Task: estimate the SevenNet-0 (machine-learned potential) result for KO$_{4}$I (I4$_{1}$/a).
Answer: ΔE$_{f}$ -0.8 eV/atom
Experiment gives it a formation enthalpy of -467.2 kJ/mol (298 K).

Task: estimate the DFT (LDA) result for Pt$_{8}$GeSi$_{7}$ (Pm) (remark: doubtful: it includes the strain energy of another functional's geometry).
Answer: ΔE$_{f}$ -0.7 eV/atom

Task: estimate the DFT-PBEsol result for Ba$_{3}$P$_{2}$As$_{4}$I$_{4}$ (P3m1) (remark: doubtful: it includes the strain energy of another functional's geometry).
Answer: ΔE$_{f}$ -0.5 eV/atom

Q: What does revPBE give for FePI (Pmn2$_{1}$)?
A: The ΔE$_{f}$ is 0.0 eV/atom.

Q: What does DFT-PBEsol give for MnCoNi6 (R-3m)?
A: The ΔE$_{f}$ is 0.1 eV/atom.

Task: estimate the PET-MAD-S 1.6 (machine-learned potential) result for SbBP2 (P3m1).
Answer: ΔE$_{f}$ 0.2 eV/atom

Task: estimate the LAK result for Ti$_{3}$CN$_{2}$ (P$\bar{3}$m1) (remark: doubtful: it includes the strain energy of another functional's geometry).
Answer: ΔE$_{f}$ -1.6 eV/atom

Task: estimate the revTPSS result for Sc$_{2}$O$_{2}$Te (I4/mmm) (remark: doubtful: it includes the strain energy of another functional's geometry).
Answer: ΔE$_{f}$ -2.8 eV/atom

Q: What does DFT (LDA) give for Cr3NiO6 (R3) (remark: not the ground state; doubtful: it includes the strain energy of another functional's geometry)?
A: The ΔE$_{f}$ is -1.9 eV/atom.

Q: What does MACE-MPA-0 (machine-learned potential) give for Ba3Ti2ZrO9 (Cmmm)?
A: The ΔE$_{f}$ is -3.3 eV/atom.

Task: estimate the DFT-PBEsol result for PtIr (P$\bar{3}$m1).
Answer: ΔE$_{f}$ 0.1 eV/atom

Task: estimate the DFT (LDA) result for lithium metagermanate (Cmc2$_{1}$) (remark: doubtful: it includes the strain energy of another functional's geometry).
Answer: ΔE$_{f}$ -2.2 eV/atom

Q: What does PBE+D4 give for CuCl2 (P4/mmm)?
A: The ΔE$_{f}$ is -0.3 eV/atom.
Measurements on CuCl2 (C2/m) find a formation enthalpy of -220 kJ/mol (298 K).

Task: estimate the DFT-r2SCAN result for Hf2GeSiTe2 (P-4m2) (remark: doubtful: it relaxed to a cell whose proportions differ from the given one's by over 8%).
Answer: ΔE$_{f}$ -0.8 eV/atom

Q: What does DFT-PBE give for FeNi (Pm$\bar{3}$m) (remark: doubtful: it includes the strain energy of another functional's geometry)?
A: The ΔE$_{f}$ is 0.1 eV/atom.

Task: estimate the DFT-PBE result for Zr$_{2}$Ge$_{2}$PI (P4mm).
Answer: ΔE$_{f}$ -0.7 eV/atom